Simulation summary

amorphous 2:1:1 indium-gallium-zinc oxide, O atom (bonded to 1 In and 2 Ga; 3.47 Å from the defect) at an O vacancy holding one H (charge -1; as H on metal; the missing O was bonded to 1 In, 1 Ga and 1 Zn; nearest metals In at 2.2 Å, In at 2.6 Å, Ga at 3.3 Å, Zn at 3.6 Å and Ga at 3.8 Å); LAK on r2SCAN geometries (remark: such values missed their lab check; a learned potential made the glass; it may ionize in a larger cell; metals trap two of the electrons, and in HSE06 such forms are almost never as stable as charge +1; includes a lasting rearrangement of the glass); ¹⁷O quadrupolar coupling constant C_Q 5.50 MHz
gaseous S(OH)(OEt), name: ethoxo(hydroxo)sulfur; ωB97M-V//ωB97X-D3(BJ); cation relaxation energy (E_relaxed − E_neutral geometry) -0.61 eV
clean GaAs(110), neutral In atom on Ga's site, 1.35 nm² cell; RPBE//r2SCAN+rVV10 (remark: r2SCAN+rVV10 missed its lab check); segregation energy from the sixth atomic layer to the top atomic layer, negative if favourable -0.24 eV; energy change on moving the atom from the sixth layer to the second layer -0.15 eV; 6th-to-3rd-layer segregation energy, negative when segregation is favoured -0.01 eV; energy change on moving the atom from the sixth to the fourth layer -0.01 eV
phosphosilicate glass with one P to eight Si (modelled as Si32P4O74), one NH3 molecule; r2SCAN on r2SCAN+rVV10 geometries (remark: not checked against measurements; the glass is a bond-switching model; in some cells a lower path may be missing); overall permeation barrier along the optimal minimum-energy path (MEP) through the glass, referenced to the isolated gas species (5-cell median) 0.37 eV; migration barrier from the lowest-energy site to the highest saddle point on the most favorable path through the glass, median across 5 simulation cells 1.01 eV
Si₂CN₄ (silicon carbodiimide nitride) in #41, Na substituting for C; r²SCAN (remark: this charge state isn't settled); minimum Na–N interatomic distance in charge state +3 2.44 angstrom; Na dopant offset from the lattice site at q = +3 2.79 angstrom; minimum Na–N interatomic distance in charge state +2 2.52 angstrom; Na dopant offset from the lattice site at q = +2 2.30 angstrom; minimum Na–N interatomic distance in charge state +1 2.39 angstrom; Na dopant offset from the lattice site at q = +1 2.53 angstrom
clean RuAl(110) slab, C atom (bonded to 3 H and N; one of 2 alike) of intact adsorbed SiMe3(NMe2), coverage 1.00 per nm²; PBEsol ΔSCF on r2SCAN+rVV10 geometries (remark: its lab check passed, but had no case like this); C 1s BE (vs. EF, one-point calibration to experiment) 285.62 eV
AsGeSe in #52, I substituting for Se; r2SCAN+rVV10 with HSE06 band edges (remark: a further charge may be stable; this method missed its lab check); highest stable charge q 1 e; lowest stable charge state q -1 e
SiBr₂N(CH₃)₂ adsorbed on the Si-terminated HfSi(210) surface (b < c < a); rev-vdW-DF2 (remark: this method missed its lab check; a bond is so stretched that an adsorbate may be little more than its pieces; some starts fell apart, so it may be short-lived); formation energy referenced to gas-phase CH₄, NH₃, SiH₄, HBr and H₂ -2.00 eV
the gas-phase oxidative addition Pt(CH3)2 + SiH2Cl2 → Pt(SiH2Cl)(CH3)2Cl; r2SCAN-D4//ωB97X-D3(BJ) (remark: the same calculation in ωB97M-V missed its lab check on activation energies); singlet TS enthalpy at 298 K with respect to the isolated reactants (step 2 of 2) -70.5 kJ mol⁻¹
amorphous Si₄₂C₁₀O₆₄ cell representing H-free SiOC with 9 at.% C, reaction Si-O + H2O → Si-OH + H-O of one molecule with one Si-O bond, at one 1.63 Å bond picked as typical, with the attacked Si bonded to 4 O, and the leaving O to 2 Si at an angle of 134° to the bond; transition-state theory on r2SCAN+rVV10 (remark: not checked against measurements; the glass is a bond-switching model; the attacked bond doesn't fully break; no tunnelling or back reaction); base-10 logarithm of the ZPE-inclusive rate prefactor in s⁻¹ at 900 °C 13.1
the aqueous cleavage of the Ge-O bond of Ge(OH)3-OH by H2O2 (keeping its O-O bond), 3 further explicit waters, etchant at 1 mol/L, associative path; ωB97M-V/SMD//B3LYP-D4 (remark: this method missed its lab check); activation free energy at 25 °C (largest rise from the reactants or any earlier minimum) 66.6 kJ mol⁻¹; log₁₀(k_TST/s⁻¹) per bond (25 °C, [etchant] = 1 M) 1.1; Eyring log(k2/M⁻¹ s⁻¹) per bond at 25 °C and infinite dilution 1.1
shorted capacitor of wurtzite Al0.67Sc0.33N (0001) on Pt(111) and under Al(111), 8 cation planes thick, ordered alloy with zigzag chains of the rarer cation, fcc Pt and fcc Al strained to fit the film, abrupt single-domain model, polarized toward the top interface, at the interface that the polarization points away from; r2SCAN+rVV10 (remark: not checked against measurements); density of atomic contacts across the interface between film-side Al and electrode-side Pt 21.7 per nm²; shortest Al(film)–Pt(electrode) distance 3.00 angstrom; mean contact distance between the film's aluminum and the electrode's platinum atoms 3.04 angstrom